{"compound": "gas-phase reaction Ru(Me-amd)2 + H2O → Ru(OH)(Me-amd) + HMe-amd", "system": "Me-amd: N,N'-dimethylacetamidinato", "method": "ωB97M(2)//PBE0-D3(BJ)", "remark": "not checked against measurements", "reaction enthalpy ΔH_r at T = 298 K [kJ/mol]": 134.8}
{"compound": "gas-phase reaction Ti(NiPr2)(OMe)3 → TiH(OMe)3 + iPrN=CMe2", "method": "r²SCAN-D4//PBE0-D3(BJ)", "remark": "not checked against measurements", "reaction enthalpy ΔH_r at T = 298 K [kJ/mol]": 167.8}
{"compound": "gas-phase reaction SeH(OMe) → Se + MeOH", "method": "CCSD(T)//PBE0-D3(BJ)", "remark": "not checked against measurements", "reaction enthalpy ΔH_r at T = 298 K [kJ/mol]": 87.4}
{"compound": "Nb(N(CH3)2)5 + SiH4 → Nb(N(CH3)2)4(SiH3) + HN(CH3)2 (silylation, gas phase)", "method": "PBE0-D3(BJ)//ωB97X-D3(BJ)", "remark": "not checked against measurements", "enthalpy change of the reaction at 298 K [kJ/mol]": 38.5}
{"compound": "oxidative addition step Ir(acac)(CO) (g) + CH4 (g) → IrH(acac)(CH3)(CO) (g)", "system": "acac: acetylacetonate", "method": "PW6B95-D3(BJ)//ωB97X-D3(BJ)", "remark": "the same calculation in ωB97M-V missed its lab check on transition metals' reaction enthalpies", "enthalpy change of the reaction at 298 K [kJ/mol]": -105.5}
{"compound": "RhH(CO)3 + SiH2Cl2 → RhH(SiH2Cl)Cl(CO)3 (gas phase, oxidative addition)", "method": "CCSD(T)//ωB97X-D3(BJ)", "remark": "the same calculation in ωB97M-V missed its lab check on transition metals' reaction enthalpies", "enthalpy change of the reaction at 298 K [kJ/mol]": -0.8}
{"compound": "gas-phase reaction NH3 + SiH(OSiH3)3 → H2 + Si(NH2)(OSiH3)3", "system": "second reactant: a molecular model of a hydride; surface modeled: silica", "method": "PW6B95-D3(BJ)//ωB97X-D3(BJ)", "remark": "not checked against measurements", "enthalpy change of the reaction at 298 K [kJ/mol]": -60.2}
{"compound": "the gas-phase protolysis Rh(CH2CHCH2)(CO)2 + N2H4 → Rh(NH2NH)(CO)2 + CH3CHCH2", "method": "CCSD(T)//ωB97X-D3(BJ)", "remark": "the same calculation in ωB97M-V missed its lab check on transition metals' reaction enthalpies", "enthalpy change of the reaction at 298 K [kJ/mol]": 19.9}
{"compound": "gas-phase reaction Al(C2H5)2I → Al(C2H5) + CH3CH2I", "method": "optB88-vdW//PBE0-D3(BJ)", "remark": "not checked against measurements", "reaction enthalpy Δ_rH at T = 298 K [kJ/mol]": 280.9}
{"compound": "the gas-phase reaction Al(vinyl)Cl2 → AlHCl2 + C2H2", "method": "PBE0-D3(BJ)", "remark": "not checked against measurements", "reaction enthalpy ΔH_r at T = 298 K [kJ/mol]": 208.4, "molar reaction entropy Δ_rS_m at 298 K and 1 bar [J/(mol K)]": 135}
{"compound": "gas-phase reaction RuF5 + SiH4 → RuHF4 + SiH3F", "method": "ωB97M(2)//PBE0-D3(BJ)", "remark": "not checked against measurements", "reaction enthalpy ΔH_r at T = 298 K [kJ/mol]": -194.4}
{"compound": "the gas-phase reaction Ge(OEt)4 + HF → GeF(OEt)3 + EtOH", "method": "r²SCAN-D4//PBE0-D3(BJ)", "remark": "not checked against measurements", "reaction enthalpy ΔH_r at T = 298 K [kJ/mol]": -24.9}